First-principles data

cubic strontium difluoride [Fm-3m], input space group Pnma, No. 62 | RPA@r2SCAN (remark: doubtful: a label or description may not fit the structure that was computed) | energy relative to the fluorite phase -0.03 meV per atom